Simulation summary

Within rev-vdW-DF2, Ru(dmpd) adsorbed on Ru(10-15) precovered with 13.3 O per nm² (1.35 nm² cell, dmpd: 2,4-dimethylpentadienyl) (remark: the search may have missed a lower arrangement of the layer) is found to have a shortest bond from adsorbate Ru to surface Ru of 2.80 Å, a longest Ru-C bond length within the adsorbate of 2.22 Å and a longest C-C bond length within the adsorbate of 1.50 Å.